First-principles data

formula	symmetry	system	theory	remark	substitution energy [eV]
cubic BaNbO3	-	As_Nb, 1 out of 7	DFT (PBEsol)	-	4.81
SrMg5Zn2	Immm	In_Mg (10-fold site), 1 out of 15	PET-OMat-S (machine-learned potential)	-	-0.37
Li2LaAlO4	I-42m	Zn substituting for Li, 1 in 8	DFT (PBEsol)	-	3.92
Zr5S2Se8	P-1	Sb_S, 1 out of 4	BEEF-vdW	doubtful: it includes the strain energy of another functional's geometry	2.88
ZrTe3	P21/m	Hf_Zr, 1 out of 8	r2SCAN+D3(BJ)	-	0.41
Pt2ZnGa2	P-3m1	Ag_Zn, 1 out of 6	PET-OMAD-S (machine-learned potential)	-	1.01
La6In2CO	Fm-3m	Zn substituting for In, 1 in 8	HSE06 hybrid DFT	doubtful	1.41
La2BiO2	I4/mmm	F substituting for O, 1 in 10	HSE06 hybrid DFT	-	-0.58
NiAs-type SnCu	P63/mmc	Re substituting for Sn, 1 in 16	LAK	doubtful: it includes the strain energy of another functional's geometry	3.40
Co2AlGe	Fm-3m	Ga_Al, 1 out of 8	r2SCAN meta-GGA	-	0.84
HfNbTi2O8	Pmm2	F_O (site 8 of 8), 1 out of 16	DFT (PBEsol)	-	0.09
D019 WIr3	-	Ge_W, 1 out of 6	MS1	doubtful: it includes the strain energy of another functional's geometry	1.20
La2Ir4CuP3	P-4m2	As_P (5-fold site), 1 out of 9	DFT (PBEsol)	-	0.69
RbKAu2S2	Amm2	As_S (6-fold site), 1 out of 8	DFT (PBEsol)	-	1.71
K2HfTaO6	Fm-3m	Cs_K, 1 out of 8	HSE06 hybrid DFT	-	1.30
Sc4CuC2Sb	P-6m2	Sn_Sb, 1 out of 4	HSE06 hybrid DFT	doubtful: the cells may differ in a second way, such as a distortion that only some of them made, so their differences needn't come from the stated change	0.19